Simulation summary

Calculations on the (100) SrZn3 surface (space group C2/m, no. 12) (10.6-Å-thick slab) with DFT (r2SCAN) yield a density of states within about 0.4 eV of the Fermi energy of 0.474 states/eV per atom.

Calculations on the In_{Zn} defect in ZnNi2Se4 (space group I41/amd, no. 141) (1/4 substitution) with DFT-PBEsol yield an energy of substitution of 0.32 eV.

With DFT (LDA), we obtain for the Si_{Bi} defect in Na2InBiI6 (space group R3, no. 146) (1/4 substitution) a theoretical largest eigenvalue gap in the neighborhood of the Fermi level of 0.934 eV and a theoretical E_LUMO − E_HOMO of 0.000 eV.

Calculations on the (110) surface of Ti2TaMn3 (space group P4/mmm) (8.4 Å film) with DFT (r2SCAN) (remark: doubtful) yield a γ_surf of 2.97 J/m^2.

With hybrid DFT (HSE06), we obtain for the C_{Si} (q = 0) defect (site 5 of 7) in Sn2Si7C (space group R3m, no. 160) (40 atoms per supercell) a density of states within about 0.4 eV of the Fermi energy of 0.073 states/eV per atom.

With DFT (LDA), we obtain for the (10-10) CaCu2Si surface (space group R-3m, no. 166) (7.1-Å-thick slab) a vacuum work function of 4.07 eV.

With DFT (r2SCAN), we obtain for the P_{S} defect (next to 1 Hf) in Ba2HfOS3 (space group Immm, no. 71) (1/15 substitution) a lattice parameter a of 4.135 Å, a lattice parameter b of 5.055 Å, a c-axis lattice parameter of 16.34 Å, an average distance from the dopant site to its nearest neighbor of 2.647 Å and a volumetric strain based on volume per atom of 0.592 %.

Calculations on the (100) MgCoB surface (space group P4/nmm, no. 129) (10.5-Å-thick slab) with DFT-PBEsol yield a density of states within about 0.2 eV of the Fermi energy of 0.273 states/eV per atom.

Calculations on the (10-10) Rb2NaP surface (space group P63/mmc, no. 194) (4.6-Å-thick slab) with r2SCAN+SOC (remark: doubtful: it includes the strain energy of another functional's geometry) yield a γ_surf of 0.20 J/m^2.

Calculations on the Cd_{Al} defect (site 1 of 2) in barium aluminum tantalate (space group R-3m, no. 166) (1/4 substitution) with hybrid DFT (HSE06) (remark: doubtful: it includes the strain energy of another functional's geometry) yield an energy of substitution of 7.30 eV.

Calculations on Hf2Pt2AlBi (space group I-42d, no. 122) with DFT (r2SCAN) yield an electron effective mass of 0.63 m0.

Calculations on the Hg_{B} defect in magnesium boron nitride (space group P4/mmm, no. 123) (1/8 substitution) with DFT (r2SCAN) (remark: doubtful) yield a total spin magnetic moment of the cell of 1 Bohr magnetons and a maximum local spin moment of 0.123 Bohr magnetons.

With hybrid DFT (HSE06), we obtain for the (11-20) PtAgBi6 surface (space group R-3, no. 148) (7.0-Å-thick slab) a density of states within about 0.2 eV of the Fermi energy of 0.315 states/eV per atom.

With LAK, we obtain for a freestanding sheet of LaOAt an ionization potential (IP) of 6.12 eV.

Calculations on Ge3Si5 (space group I-42m, no. 121) with WC yield a theoretical band gap of 0.48 eV.

Calculations on the In_{Zn} defect in zinc metasilicate (space group R3m, no. 160) (1/7 substitution) with DFT-PBEsol yield a theoretical largest eigenvalue gap in the neighborhood of the Fermi level of 1.875 eV and a theoretical E_LUMO − E_HOMO of 0.000 eV.

Calculations on the Fe_{Co} defect in VCoPtPd (space group I-4m2, no. 119) (1/8 substitution) with BEEF-vdW (remark: doubtful) yield a density of states within about 0.4 eV of the Fermi energy of 1.018 states/eV per atom, a spin polarization ratio near the Fermi energy of -50.90 %, a total spin magnetic moment of the cell of 4.544 Bohr magnetons and a maximum local spin moment of 2.650 Bohr magnetons.

With HISS, we obtain for the (100) Fe8Pt surface (space group I4/mmm, no. 139) (17.1-Å-thick slab) (remark: doubtful: it includes the strain energy of another functional's geometry) a γ_surf of 1.49 J/m^2.

Calculations on the (110) surface of WRu3CoSi5 (space group P4mm) (8.2 Å film) with SG4 (remark: doubtful: the k-mesh, or the interpolation on it, may be too coarse) yield a vacuum work function of 4.77 eV.

With DFT (r2SCAN), we obtain for the (001) Ra2AuO3 surface (space group Immm, no. 71) (6.7-Å-thick slab) a mean NN distance of 2.336 Å, a film thickness measured between the outermost atomic centers of 4.136 Å and a minimum interatomic distance of 2.068 Å.

Calculations on double perovskite LiLa2SbO6 with vdW-DF-cx yield a theoretical band gap of 4.18 eV.

Calculations on the (100) TiFe2Co5 surface (space group I4/mmm, no. 139) (5.8-Å-thick slab) with DFT (r2SCAN) (remark: doubtful) yield a vacuum work function of 4.64 eV.

Calculations on a freestanding sheet of WMo2Se4Te2 (space group Cm, no. 8) (1L) with TASK (remark: doubtful) yield an electron affinity χ of 3.92 eV.

Calculations on the Nb_{Ti} defect in AlB2-type titanium diboride (space group P6/mmm, no. 191) (Nb doping level: 4.17%) with vdW-DF-C09 yield a density of states within about 0.4 eV of the Fermi energy of 0.159 states/eV per atom.

With DFT (r2SCAN), we obtain for the (101) Li6S2Se surface (space group I4/mmm, no. 139) (15.8-Å-thick slab) (remark: doubtful: it includes the strain energy of another functional's geometry) a γ_surf of 0.51 J/m^2.

With DFT-PBEsol, we obtain for Mo2GaC (space group R3m, no. 160) an atomic volume of 12.9 Å³/atom.

With rVV10, we obtain for a freestanding sheet of HfPt2S3Se3 (space group Cm, no. 8) (1L) a cleavage energy of 0.44 J/m^2.

Calculations on the (010) surface of VWAsP (space group Pmn21) (17.1 Å film) with r2SCAN+D3(BJ)-ATM yield a γ_surf of 2.40 J/m^2.

With DFT-PBEsol, we obtain for the (110) surface of MgGa5 (space group C2/m) (3.7 Å film) a mean NN distance of 2.633 Å, a film thickness measured between the outermost atomic centers of 2.535 Å and a minimum interatomic distance of 2.588 Å.

Calculations on the Ru_{Li} defect in layered lithium niobite (1/8 substitution) with r2SCAN-L yield a theoretical largest eigenvalue gap in the neighborhood of the Fermi level of 0.471 eV and a theoretical E_LUMO − E_HOMO of 0.000 eV.

With hybrid DFT (HSE06), we obtain for the Nb_{Rh} defect in PdRhSe3 (space group R-3, no. 148) (1/6 substitution) a density of states within about 0.4 eV of the Fermi energy of 0.434 states/eV per atom.

With MACE-MPA-0 (machine-learned potential), we obtain for the (010) Ca2Mn2P2N surface (space group C2/m, no. 12) (5.5-Å-thick slab) a γ_surf of 1.31 J/m^2.